formula & space group & theory & remark & adsorption energy of H by RPBE [eV] & adsorption energy of CH3 by RPBE [eV] & adsorption energy of H less that of CH3 by RPBE [eV] \\
\hline
SmNi4P2 (100) surface & Pnnm & RPBE & relaxed again to a volume 10% larger than its try's & -0.82 & -0.09 & -0.73 \\